Simulation summary

Crystal  System  Theory  Remark  out-of-plane polar cation–anion displacement in cation layer 2 [Å]  out-of-plane polar cation–anion displacement in cation layer 3 [Å]  out-of-plane polar cation–anion displacement in cation layer 4 [Å]  out-of-plane polar cation–anion displacement in cation layer 5 [Å]  out-of-plane polar cation–anion displacement in cation layer 6 [Å]  out-of-plane polar cation–anion displacement in cation layer 7 [Å]
Mo/o-Hf<sub>0.5</sub>Zr<sub>0.5</sub>O<sub>2</sub>/Mo stack in short circuit ((001)-oriented Pca2_1 film, (110)-oriented metal)  8 cation planes thick, ordered alloy, bcc Mo strained to fit the film, abrupt single-domain model, polarization counted from cubic fluorite, with 1/2 O added and 1/2 H added for each outermost cation at its top interface, polarized toward the top interface, planes counted from the interface that the polarization points away from  r2SCAN+rVV10  not checked against measurements  0.27  0.28  0.29  0.29  0.29  0.29